AgNiCu₂ [#25] by r2SCAN -> mean density of states in a window of roughly ±0.2 eV centred on EF 0.443 states/eV per atom, avg. Fermi velocity vF 5.304 10⁵ m/s, polarization-averaged intraband plasma energy 5.632 eV, direction-averaged ρλ 10.26 10⁻¹⁶ Ω m²
RhPt₂ [#164] by r2SCAN-L -> mean density of states in a window of roughly ±0.2 eV centred on EF 1.908 states/eV per atom, avg. Fermi velocity vF 3.390 10⁵ m/s
scandium monotelluride [#187] by MS-B86bl -> mean density of states in a window of roughly ±0.2 eV centred on EF 1.239 states/eV per atom, avg. Fermi velocity vF 2.819 10⁵ m/s
Ga₂AlPSb₂ [#156], -1.5% uniaxial strain along [1-100] by r2SCAN-L -> mean density of states in a window of roughly ±0.2 eV centred on EF 0.032 states/eV per atom
MoNiAl₂ [#225], +3% biaxial strain in the (001) plane, other dimensions held by LDA -> mean density of states in a window of roughly ±0.2 eV centred on EF 0.930 states/eV per atom, avg. Fermi velocity vF 3.545 10⁵ m/s, average in-plane stress (tensile positive) 10.30 GPa
NbNi3 [Pm-3n] by r2SCAN+rVV10 -> mean density of states in a window of roughly ±0.2 eV centred on EF 0.900 states/eV per atom
Ga₄PBiSb₂ [#25] by LDA -> mean density of states in a window of roughly ±0.2 eV centred on EF 0.031 states/eV per atom, G_Hill 34.65 GPa, E_Hill 86.86 GPa, νH 0.253, polycrystalline longitudinal sound velocity 4.164 km s⁻¹, vt (polycrystal) 2.393 km s⁻¹
rock salt vanadium monocarbide [#225], +2.25% shear strain between [110] and [001] by GW (G0W0@PBE) -> mean density of states in a window of roughly ±0.2 eV centred on EF 0.474 states/eV per atom, avg. Fermi velocity vF 5.563 10⁵ m/s
RuO2 [P42/mnm], +3% biaxial strain in the (110) plane by rSCAN -> mean density of states in a window of roughly ±0.2 eV centred on EF 0.547 states/eV per atom
Cu₂SbTe [#187] by r2SCAN+SOC -> mean density of states in a window of roughly ±0.2 eV centred on EF 0.440 states/eV per atom
Mo₅Ir [#65] by r2SCAN+SOC -> mean density of states in a window of roughly ±0.2 eV centred on EF 1.038 states/eV per atom
ordered Ta₀.₅Nb₀.₅Mo₃ [#123] by MS0 -> mean density of states in a window of roughly ±0.2 eV centred on EF 0.478 states/eV per atom